First-principles data

| Formula | System | Functional | Remark | Result |
|---|---|---|---|---|
| (0001) face of beta-Si3N4 bearing 6.0 NH2 and 6.0 NH species per square nanometre | Cl atom (bonded to Ta; accepting an H bond from N; one of 4 alike) of intact adsorbed TaCl5, surface coverage 0.67 nm⁻² | r2SCAN on r2SCAN+rVV10 geometries | a bond of the surface opens | Bader charge of Cl (ground state) -0.61 e; Bader charge of Cl (with the core hole, counting its charge) 0.04 e; adsorbate's gain of Bader electrons with the core hole (which overstates the charge transfer) 0.17; range of the initial-state Cl 2p3/2 shifts over the like atoms (highest less lowest) 0.51 eV |
| amorphous SiO2 with 4.1 OH per nm² | Cl atom (in ClHHfO; bonded to Hf; accepting an H bond from O) of the adsorbed product of the step (O)2HfCl2* + H2O → (O)2HfCl(OH)* + HCl (earlier: HfCl4 binds at O-H and loses Cl as HCl, then the grafted group loses Cl as HCl to another O-H), coverage 0.69 per nm² | r2SCAN on r2SCAN+rVV10 geometries | one small patch, and a learned potential made the glass; the surface is metastable, as it has a lower form; the product may have lower forms | Bader charge of Cl (ground state) -0.70 e; Bader charge of Cl (with the core hole, counting its charge) 0.07 e; adsorbate's gain of Bader electrons with the core hole (which overstates the charge transfer) 0.21 |
| clean Rh(111) surface | Cl atom (bonded to 3 Rh of the surface; one of 2 alike) of reacted Si2Cl6 (split into 2 × Cl2Si (on Rh) and 2 × Cl (on Rh)), surface coverage 1.01 nm⁻² | r2SCAN on r2SCAN+rVV10 geometries | other products may be lower | Bader charge of Cl (ground state) -0.39 e; Bader charge of Cl (with the core hole, counting its charge) 0.00 e; adsorbate's gain of Bader electrons with the core hole (which overstates the charge transfer) 0.71 |
| clean NiSi(010) (Pnma setting, b the shortest axis) | Cl atom (bonded to Mo, and to Ni of the surface) of intact adsorbed MoOCl4, surface coverage 0.89 nm⁻² | r2SCAN on r2SCAN+rVV10 geometries | the thin slab distorts; the surface is metastable, as it has a lower form; at best metastable, as a reacted form is lower | Bader charge of Cl (ground state) -0.51 e; Bader charge of Cl (with the core hole, counting its charge) -0.01 e; adsorbate's gain of Bader electrons with the core hole (which overstates the charge transfer) 0.73 |
| OH-terminated amorphous Al2O3 (7.2 OH nm⁻²) | Cl atom (bonded to Al; accepting 2 H bonds from O) of intact adsorbed AlMe2Cl, surface coverage 0.90 nm⁻² | r2SCAN on r2SCAN+rVV10 geometries | one small patch, and a learned potential made the glass; the surface is metastable, as it has a lower form; a bond of the surface opens | Bader charge of Cl (ground state) -0.82 e; Bader charge of Cl (with the core hole, counting its charge) -0.02 e; adsorbate's gain of Bader electrons with the core hole (which overstates the charge transfer) 0.11 |
| HfO2(-111) (monoclinic, hydroxylated, 2.3 terminal OH nm⁻² + 2.3 bridging OH nm⁻²) | Cl atom (in Cl3Ti; bonded to Ti, and to Hf of the surface; one of 2 alike) of the adsorbed product of the step O-H* + TiCl4 → O-TiCl3* + HCl, surface coverage 0.76 nm⁻² | r2SCAN on r2SCAN+rVV10 geometries | the product may have lower forms | Bader charge of Cl (ground state) -0.62 e; Bader charge of Cl (with the core hole, counting its charge) 0.05 e; adsorbate's gain of Bader electrons with the core hole (which overstates the charge transfer) 0.24; range of the initial-state Cl 2p3/2 shifts over the like atoms (highest less lowest) 0.25 eV |
| Ru(0001)-(2×2) with 0.25 ML of O in hcp sites | Cl atom (bonded to 3 Ru of the surface; one of 2 alike) of reacted Si(nPr)Cl3 (split into C3H7ClSi (on O and Ru) and 2 × Cl (on Ru)), surface coverage 0.99 nm⁻² | r2SCAN on r2SCAN+rVV10 geometries | other products may be lower | Bader charge of Cl (ground state) -0.43 e; Bader charge of Cl (with the core hole, counting its charge) 0.00 e; adsorbate's gain of Bader electrons with the core hole (which overstates the charge transfer) 0.63 |
| amorphous InGaZnO4 with 6.9 OH per nm² | Cl atom (in Cl2Hf; bonded to Hf; one of 2 alike) of the adsorbed product of the step O-H* + O-HfCl3* → (O)2HfCl2* + HCl (earlier: HfCl4 binds at O-H and loses Cl as HCl), coverage 0.86 per nm² | r2SCAN on r2SCAN+rVV10 geometries | one small patch, and a learned potential made the glass; the surface is metastable, as it has a lower form; the product may have lower forms | Bader charge of Cl (ground state) -0.66 e; Bader charge of Cl (with the core hole, counting its charge) 0.10 e; adsorbate's gain of Bader electrons with the core hole (which overstates the charge transfer) 0.22; range of the initial-state Cl 2p3/2 shifts over the like atoms (highest less lowest) 0.28 eV |
| pristine TiN(100) | Cl atom (bonded to Ti of the surface) of reacted Si(nPr)Cl3 (split into C3H7Cl2Si (on Ti) and Cl (on Ti)), surface coverage 0.86 nm⁻² | r2SCAN on r2SCAN+rVV10 geometries | other products may be lower | Bader charge of Cl (ground state) -0.70 e; Bader charge of Cl (with the core hole, counting its charge) -0.02 e; adsorbate's gain of Bader electrons with the core hole (which overstates the charge transfer) 0.42 |
| hydroxylated m-ZrO2(-111) slab with 4.5 bridge-bonded OH per nm² of surface | Cl atom (in Cl2HHfO; bonded to Hf, and to Zr of the surface) of the adsorbed product of the step O-HfCl3* + H2O → O-HfCl2(OH)* + HCl (earlier: HfCl4 binds at O-H and loses Cl as HCl), surface coverage 0.75 nm⁻² | r2SCAN on r2SCAN+rVV10 geometries | the product may have lower forms | Bader charge of Cl (ground state) -0.70 e; Bader charge of Cl (with the core hole, counting its charge) 0.04 e; adsorbate's gain of Bader electrons with the core hole (which overstates the charge transfer) 0.22 |
| pristine RuAl(110) | Cl atom (in Cl2Sn; bonded to Sn, and to Ru of the surface) of reacted SnCl4 (split into Cl2Sn (on Ru) and 2 × Cl (on Al and Ru)), surface coverage 1.00 nm⁻² | r2SCAN on r2SCAN+rVV10 geometries | other products may be lower | Bader charge of Cl (ground state) -0.56 e; Bader charge of Cl (with the core hole, counting its charge) -0.03 e; adsorbate's gain of Bader electrons with the core hole (which overstates the charge transfer) 0.67 |
| clean Cu(111) surface | Cl atom (bonded to Mo) of intact adsorbed MoCl5, surface coverage 1.14 nm⁻² | r2SCAN on r2SCAN+rVV10 geometries | a charge-transfer final state, so the main line may lie higher; may include a change of magnetic state | Bader charge of Cl (with the core hole, counting its charge) 0.02 e; adsorbate's gain of Bader electrons with the core hole (which overstates the charge transfer) 0.81 |